Y4RhSe2S (P2/m)
functional: r2SCAN
mean Bader charge (Y): 1.74 e
mean Bader charge (Rh): -2.30 e
mean Bader charge (Se): -1.51 e
mean Bader charge (S): -1.64 e

Ni$_2$NbTiSi$_4$ (P4mm, no. 99)
functional: r2SCAN
mean Bader charge (Ti): 1.35 e
mean Bader charge (Nb): 1.05 e
mean Bader charge (Ni): -0.46 e
mean Bader charge (Si): -0.37 e

MgCoIrSn (F-43m)
functional: r2SCAN
mean Bader charge (Mg): 1.62 e
mean Bader charge (Co): -0.22 e
mean Bader charge (Ir): -1.86 e
mean Bader charge (Sn): 0.46 e

C8H10N4O4 (P-1)
functional: r²SCAN+rVV10
mean Bader charge (C): 0.76 e
mean Bader charge (H): 0.30 e
mean Bader charge (O): -1.23 e
mean Bader charge (N): -1.05 e

Rh$_3$Y$_2$Si$_5$ (Ibam, no. 72)
functional: r2SCAN
mean Bader charge (Y): 1.74 e
mean Bader charge (Rh): -1.38 e
mean Bader charge (Si): 0.13 e

Sr2Ag3 (Cmcm)
functional: r2SCAN
mean Bader charge (Sr): 1.34 e
mean Bader charge (Ag): -0.90 e

TlHSO$_4$ (P2$_1$/c, no. 14)
functional: r²SCAN+rVV10
mean Bader charge (Tl): 0.89 e
mean Bader charge (H): 0.66 e
mean Bader charge (S): 4.03 e
mean Bader charge (O): -1.39 e

Ga$_3$FeY$_2$ (P6$_3$/mmc, no. 194)
functional: r2SCAN
mean Bader charge (Y): 1.46 e
mean Bader charge (Fe): -0.36 e
mean Bader charge (Ga): -0.85 e

InRhCa (P$\bar{6}$2m, no. 189)
functional: r2SCAN
mean Bader charge (Ca): 1.34 e
mean Bader charge (Rh): -1.37 e
mean Bader charge (In): 0.03 e

PdIr$_2$Mg$_3$Y$_3$ (P$\bar{6}$2m, no. 189)
functional: r2SCAN
mean Bader charge (Y): 1.62 e
mean Bader charge (Mg): 1.42 e
mean Bader charge (Ir): -3.00 e
mean Bader charge (Pd): -3.12 e

Al$_2$ZnMg$_5$ (Cmcm, no. 63)
functional: r2SCAN
mean Bader charge (Mg): 0.91 e
mean Bader charge (Zn): -1.74 e
mean Bader charge (Al): -1.42 e

CsCo2PuCl8 (R32)
functional: r²SCAN+U
mean Bader charge (Cs): 0.90 e
mean Bader charge (Co): 1.23 e
mean Bader charge (Pu): 2.10 e
mean Bader charge (Cl): -0.68 e

YSbSe$_3$ (R$\bar{3}$, no. 148)
functional: r²SCAN+rVV10
mean Bader charge (Y): 1.96 e
mean Bader charge (Sb): 1.14 e
mean Bader charge (Se): -1.03 e

OsTa$_2$B$_2$ (P4/mnc, no. 128)
functional: r2SCAN
mean Bader charge (Ta): 1.51 e
mean Bader charge (Os): -0.95 e
mean Bader charge (B): -1.03 e

HgCsBr$_3$ (P3$_1$21, no. 152)
functional: r²SCAN+rVV10
mean Bader charge (Cs): 0.87 e
mean Bader charge (Hg): 0.71 e
mean Bader charge (Br): -0.53 e

Ca$_2$Rb$_3$F$_7$ (I4/mmm, no. 139)
functional: r2SCAN
mean Bader charge (Rb): 0.90 e
mean Bader charge (Ca): 1.65 e
mean Bader charge (F): -0.86 e

TlHg2MnCl8 (P-1)
functional: r²SCAN+U+rVV10
mean Bader charge (Tl): 0.80 e
mean Bader charge (Hg): 0.92 e
mean Bader charge (Mn): 1.60 e
mean Bader charge (Cl): -0.53 e

TlNaCl$_4$ (I4$_1$/a, no. 88)
functional: r²SCAN+rVV10
mean Bader charge (Na): 0.90 e
mean Bader charge (Tl): 1.37 e
mean Bader charge (Cl): -0.57 e

Ag$_2$FeB$_2$O$_6$ (P$\bar{1}$, no. 2)
functional: r²SCAN+U
mean Bader charge (Ag): 0.85 e
mean Bader charge (Fe): 2.02 e
mean Bader charge (B): 2.41 e
mean Bader charge (O): -1.42 e

Mg$_5$Ca$_3$Si$_8$O$_{24}$ (P1, no. 1)
functional: r2SCAN
mean Bader charge (Ca): 1.63 e
mean Bader charge (Mg): 1.77 e
mean Bader charge (Si): 3.32 e
mean Bader charge (O): -1.68 e

UNaO$_2$F$_2$ (P2$_1$/c, no. 14)
functional: r²SCAN+U
mean Bader charge (Na): 0.91 e
mean Bader charge (U): 2.96 e
mean Bader charge (O): -1.17 e
mean Bader charge (F): -0.76 e

RuAcSiH (P4/nmm, no. 129)
functional: r2SCAN
mean Bader charge (Ac): 1.83 e
mean Bader charge (Ru): -1.07 e
mean Bader charge (Si): -0.01 e
mean Bader charge (H): -0.75 e

CoFeP (P$\bar{6}$2m, no. 189)
functional: r2SCAN
mean Bader charge (Fe): 0.28 e
mean Bader charge (Co): 0.35 e
mean Bader charge (P): -0.63 e

PdPt5 (P4/mmm)
functional: r2SCAN
mean Bader charge (Pd): 0.13 e
mean Bader charge (Pt): -0.03 e